Computed values

| Formula | Symmetry | Method | Coherence (tunnelling) conductivity normalised to total κ_L at room temperature (HSE06 + BTE) [%] | κ_L anisotropy (max/min) at room temperature from the HSE06 phonon BTE | κ_L along the lowest-κ direction at room temperature (HSE06, BTE) [W/m·K] | Mean ratio of phonon linewidth to phonon frequency at room temperature from the Boltzmann equation with HSE06 force constants [%] | Orientationally averaged κ_ph at room temperature from the BTE with HSE06 force constants [W/m·K] | Orientation-averaged phonon thermal conductivity at room temperature for a crystallite size of 20 nm, calculated with the HSE06 hybrid functional [W/m·K] |
|---|---|---|---|---|---|---|---|---|
| chalcopyrite BeSiAs2 | I-42d | Boltzmann equation in the hybrid HSE06 | 0.37 | 1.02 | 137.01 | 0.19 | 137.99 | 9.24 |